First-principles data

According to r2SCAN, orthorhombic NbCoNiRh (space group Pmmm, #47) has a real part of the relative permittivity at 633 nm of 6.1 and an imaginary part of the dielectric function at 633 nm of 49. According to r2SCAN+U+rVV10 shifted to the HSE06 gap, monoclinic Cs3Tl3CrBr8 (space group C2/m, #12) has a refractive index at 589 nm for light polarized almost perpendicular to the bc plane of 1.78, a refractive index along the b axis at 589 nm of 1.81 and a refractive index at 589 nm at 5° to the c axis of 1.81. According to r2SCAN+rVV10, rhombohedral SrCa2Zn2Si2 (space group R-3m, #166) has an asymmetry parameter η of the Zn EFG tensor of 0.00, a magnitude of CQ(Zn) of 28.1 MHz, a highest ν_NQR(Zn) of 8.43 MHz, a main component Vzz of the EFG tensor at Si of 0.24 ×10²¹ V/m² and an asymmetry parameter η of the Si EFG tensor of 0.00. According to r2SCAN, Nb2Co2Pd (space group P4/mbm) has a second-order elastic constant C11 of 312 GPa, a second-order elastic constant C12 of 122 GPa, a second-order elastic constant C13 of 150 GPa, a second-order elastic constant C33 of 315 GPa, a second-order elastic constant C44 of 98.1 GPa and a second-order elastic constant C66 of 110 GPa. At the r2SCAN level, YPt6Cu6 (space group Immm) shows an yttrium 4d density of states at the Fermi energy per eV per yttrium atom of 0.27, a platinum 5d density of states at the Fermi energy per eV per platinum atom of 0.30 and a copper 3d density of states at the Fermi energy per eV per copper atom of 0.12. At the r2SCAN level, orthorhombic SrNiGe (space group Pnma, #62) shows a plasma frequency ωp of 2.50 eV, a Fermi velocity vF (rms) of 3.17 ×10⁵ m/s, a ρλ of 26.1 ×10⁻¹⁶ Ω m², a lowest plasma frequency ωp of 1.64 eV, a maximum Drude plasma frequency of 3.02 eV and a ρλ product along the best axis of 19.3 ×10⁻¹⁶ Ω m². At the r2SCAN level, orthorhombic Rh5Pt (space group Amm2, #38) shows a N(EF) including spin-orbit coupling of 1.68 per eV per atom and an E_coh with spin-orbit coupling of 5.19 eV/atom. According to r2SCAN, orthorhombic LaRh2Pd3 (space group Cmmm, #65) has an interband ε2 at 3 eV of 13 and an interband ε2 at 5 eV of 7.5. At the r2SCAN level, trigonal LaGaGe (space group P3m1, #156) shows a worst-axis ρ0λ of 68.9 ×10⁻¹⁶ Ω m². According to r2SCAN+U, orthorhombic Zn2Mn3O8 (space group Pmn21, #31) has a bulk modulus B of 164 GPa. At the r2SCAN level, MgSn3 (space group Pm-3m) (remark: metallic, and in good metals electrons carry most of the heat) shows a Pugh's ratio B/G of 4.21, a longitudinal sound velocity of 3.29 km s⁻¹, a shear wave velocity of 1.40 km s⁻¹, a Debye-averaged speed of sound of 1.58 km s⁻¹, a θD of 160 K and a minimum lattice thermal conductivity of 0.39 W/mK. At the r2SCAN+U+rVV10 level, monoclinic CrSn2F6 (space group C2/c, #15) shows an average spin moment per Cr atom including induced moments of 4 μB. According to HSE06, hexagonal La3(TeO6)(BO3) (space group P63, #173) has a calculated direct gap Eg^dir of 5.56 eV, a bandgap calculated with spin–orbit coupling (SOC) of 5.50 eV and a calculated minimum vertical band gap in the presence of SOC of 5.55 eV. At the r2SCAN+rVV10 level, orthorhombic CoVSe3 (space group Ama2, #40) shows a DOS effective mass m*_DOS (holes) of 4.1 m0, an effective density of states at the valence band edge at 300 K of 2.1e+20 cm⁻³ and a ΔE to next VB (same spin) of 0.04 eV. At the r2SCAN+rVV10 level, monoclinic La5Te6 (space group C2/m, #12) shows a second-order elastic constant C44 of 39.0 GPa, a second-order elastic constant C55 of 39.8 GPa, a second-order elastic constant C66 of 25.8 GPa, a second-order elastic constant C15 of -20.5 GPa, a second-order elastic constant C25 of 17.9 GPa and a second-order elastic constant C35 of -1.1 GPa. At the r2SCAN level, hexagonal CaRh6Ge3Sb (space group P-6m2, #187) shows a bulk modulus B of 176 GPa. At the r2SCAN level, monoclinic Pd3SbAs (space group C2/m, #12) shows a σ_abs/V for a small spherical nanoparticle in water at λ = 400–700 nm of 18 μm²/μm³ and a σ_abs/V for a small spherical nanoparticle in water at λ = 700–1350 nm of 3.8 μm²/μm³. According to r2SCAN, Ti2FeIr2AgAl2 (space group P-4m2) has a titanium 3d density of states at the Fermi energy per eV per titanium atom of 0.54, an iron 3d density of states at the Fermi energy per eV per iron atom of 0.69, an iridium 5d density of states at the Fermi energy per eV per iridium atom of 0.35, a silver 4d density of states at the Fermi energy per eV per silver atom of 0.12 and an aluminum 3p density of states at the Fermi energy per eV per aluminum atom of 0.29. At the r2SCAN level, CaRhF5 (space group C2/c) shows a r²SCAN bandgap excluding SOC of 1.28 eV. According to r2SCAN+U+rVV10, trigonal RbTlNiBr6 (space group P312, #149) has a Bader partial charge averaged over Rb sites of 0.86 e, a Bader partial charge averaged over Tl sites of 1.17 e, a Bader partial charge averaged over Ni sites of 1.04 e and a Bader partial charge averaged over Br sites of -0.51 e. At the r2SCAN+U level, orthorhombic Tl2Ba2CuO6 (space group Cmce, #64) shows an E_form of -1.67 eV/atom. According to r2SCAN, trigonal Sc4In2CN (space group P-3m1, #164) has a L* of 75, a color coordinate a* of 1, a CIE 1976 b* coordinate of 8 and a CIELAB chroma C* of 8. According to r2SCAN, triclinic AgMg(SO4)2 (space group P-1, #2) has a shear modulus of elasticity of 22.1 GPa, a Young's modulus E of 54.8 GPa, a Poisson ratio (ν) of 0.24, a theoretical density of 3.68 g/cm3, a bulk modulus under hydrostatic loading of 29.1 GPa and a universal anisotropic index of 2.5. According to r2SCAN, monoclinic PdPt6Zn2 (space group C2/m, #12) has an unscreened Drude ħω_p of 5.47 eV, a minimum unscreened plasma energy over polarizations of 4.82 eV, a lowest plasmon energy of 21.92 eV, a plasmonic quality factor −ε1/ε2 at 633 nm of 0.62, a total solar absorptance of an opaque surface of 30 % and a fraction of daylight transmitted by a 10-nm-thick film of 24 %. At the r2SCAN+rVV10 level, tetragonal Sn3Bi (space group P4/mmm, #123) shows a tin 5s density of states at the Fermi energy per eV per tin atom of 0.086, a tin 5p density of states at the Fermi energy per eV per tin atom of 0.45, a bismuth 6s density of states at the Fermi energy per eV per bismuth atom of 0.040 and a bismuth 6p density of states at the Fermi energy per eV per bismuth atom of 0.57. According to r2SCAN, HgRhF6 (space group R-3) has an electron DOS mass mde of 12 m0, a 300 K effective density of conduction-band states NC of 1e+21 cm⁻³, an energy separation to the next conduction band of the same spin of 1.59 eV, a hole mass of 11 m0, a DOS effective mass m*_DOS (holes) of 16 m0 and an effective density of states at the valence band edge at 300 K of 1.7e+21 cm⁻³. At the r2SCAN+rVV10 level, monoclinic RbAgYCl5 (space group C2/c, #15) shows an occupied Cl 3p band center relative to the valence band maximum of -2.33 eV. According to r2SCAN+rVV10, orthorhombic FrCl3 (space group Pnma, #62) has an electron effective mass of 19.00 m0. At the r2SCAN level, monoclinic CsSi(P2O7)F (space group P21, #4) shows an E_form of -2.65 eV/atom. According to r2SCAN+rVV10, cubic La4P3 (space group I-43d, #220) has a second-order elastic constant C11 of 137 GPa, a second-order elastic constant C12 of 40.9 GPa and a second-order elastic constant C44 of 31.4 GPa. At the r2SCAN+rVV10 level, Cs3Ge2Br7 (space group I4/mmm) shows a band-gap shift per unit pressure of -146 meV/GPa, a calculated change in band gap per unit volumetric strain of 3.21 eV, a calculated derivative of the smallest direct gap with respect to ln V of 3.21 eV and a bulk modulus under hydrostatic loading of 22.0 GPa. At the r2SCAN level, monoclinic Sc2Ni2Zn3 (space group C2/m, #12) shows an average volume per atom of 15.3 Å^3/atom.